Compound, Space group, Theory, Remark, Formation energy per atom [eV per atom]
BaMn2PAs, I4mm, HSE06, doubtful: it includes the strain energy of another functional's geometry, -0.43
V4Cr3Mo2, Cm, r2SCAN, doubtful: the reference from which the result counts may be unsound, 0.01
monoclinic ordered InTe0.25Se0.5S0.25, P2/m, PET-MAD-S 1.6+D3(BJ) (machine-learned potential), -, -0.62
trigonal Al2MoZr3N2, P3m1, r²SCAN+D3(BJ)-ATM, -, -0.96